Calculated properties

compound, system, theory, remark, result
"In-Ga-Zn oxide (amorphous, 10:1:1 metal atomic ratio)", "O atom (bonded to 3 In and 1 Ga; 3.91 Å from the defect) at interstitial H (charge -1; as H on metal; nearest metals In at 1.8 Å, In at 2.1 Å, In at 2.9 Å, In at 2.9 Å and In at 3.2 Å)", DFT-r2SCAN, such values missed their lab check; a learned potential made the glass; usually not the lowest form at this charge, quadrupole coupling C_Q of ¹⁷O -2.74 MHz; field-gradient asymmetry η 0.41
bare TiN(100), "Ru atom (in C8H10O2Ru; bonded to 6 C, and to Ti of the surface) of the adsorbed product of the step Ru(dmbd)(CO)3 → Ru(dmbd)(CO)2* + CO* (dmbd = 2,3-dimethylbutadiene), coverage 0.86 per nm²", RPBE ΔSCF on r²SCAN+rVV10 geometries, not checked against measurements; the product may have lower forms; less sure for a transition metal in a compound, "core-level Ru 3d5/2 binding-energy shift (relative to Ru bonded to 7 C in gaseous Ru(dmbd)(CO)3, after adding the adsorbate-free surface's work function) -4.14 eV"